DFT results

| formula | space group | case | method | result |
|---|---|---|---|---|
| RuTiSr₂O₆ | I4/m | - | MACE-MPA-0 (machine-learned potential) | frequency of the lowest Γ-point optical mode (negative values denote imaginary frequencies) 14.71 cm^-1 |
| Ga₂PAs | Pmn2₁ | - | r2SCAN | Voigt–Reuss–Hill shear modulus 52.72 GPa; isotropic Young's modulus in the Voigt–Reuss–Hill (VRH) scheme 129.7 GPa; Hill-averaged Poisson ratio 0.230; Vickers hardness predicted by an empirical model 7.961 GPa; longitudinal sound velocity vl (polycrystalline) 5.625 km s⁻¹ |
| NiCoPtSi₆ | I4mm | - | MACE-MPA-0 (machine-learned potential) | cell volume per atom 14.2 Å3/atom |
| W₃TaC₂ | P6₃/mmc | under 12 GPa pressure | PBEsol | a-axis lattice constant 2.967 angstrom; unit-cell parameter c 19.33 angstrom; theoretical density 17.05 g cm⁻³; nearest-neighbor distance averaged over all atoms 2.229 angstrom; shortest C–neighbor distance in the first coordination shell 2.077 angstrom; d_max from C to its first coordination shell 2.152 angstrom |
| CrVAs2 | P-3m1 | - | PBE | density of electronic states g(E) within roughly 0.2 eV on either side of the Fermi level 0.658 states/eV per atom; mean carrier speed at the Fermi energy 2.603 10⁵ m/s; spin polarisation near the Fermi level 4.40 %; largest local magnetic moment (spin contribution) 2.360 μ_B |
| CoRe₆Mo | P6̄m2 | - | MACE-MPA-0 (machine-learned potential) | ΔEf 0.05 eV atom⁻¹ |
| TiZrO4 | Cmmm | - | PBEsol+U | cell volume per atom 11.6 Å3/atom |
| GeSi₃O₈ | C2/m | (010) biaxial strain, ε = +1% | PBE | cell volume per atom 8.6 Å3/atom |